First-principles data

vdW-DF3-opt1 predicts that As2CsMg4P (No. 123) ((100) in-plane biaxial strain of -1%) (remark: without LO-TO splitting) has a highest zone-center phonon frequency of 321 cm-1.

TASK gives Cd2Cs2SSe2 (No. 12) ((100) in-plane biaxial strain of +1%) a computed smallest direct gap of 2.906 eV.

mBJ predicts that F6FrOs (No. 166) has a largest spin moment on one atom of 2.590 μB.

GAM gives Mo (P6/mmm) a density of states within about 0.2 eV of the Fermi level of 1.455 states/eV per atom and a mean Fermi velocity of 3.606 10⁵ m/s.

GGA-PBEsol predicts that LaO3Y (No. 156) ((0001) in-plane biaxial strain of -1.5%) has an energy relative to the unstrained cell of 5.825 meV/atom and a mean in-plane stress, positive in tension of -4.182 GPa.

As measured, S2Si (Ibam) has a formation enthalpy of -250.6 kJ/mol (298 K). r2SCAN+D4 gives orthorhombic S2Si a formation energy of -0.82 eV/atom.

GGA-PBEsol predicts that Ga2In2P3Sb (No. 35) (remark: without LO-TO splitting) has a highest zone-center phonon frequency of 320 cm-1.

r²SCAN gives IrPtVW (No. 47) (with the lattice vectors of VWIrNi) a density of states within about 0.2 eV of the Fermi level of 0.449 states/eV per atom, a mean Fermi velocity of 6.496 10⁵ m/s, a Drude plasma energy (mean over directions) of 6.686 eV and a resistivity times mean free path, ρλ (mean over directions) of 8.282 10⁻¹⁶ Ω m².